monoclinic TaNb₂Se₅ (space group C2/m) by r2SCAN+rVV10 -> net moment 0.00 μB/atom
monoclinic Ti₃NbGe₂ (space group Pm) by r2SCAN -> volume 16.4 Å³/atom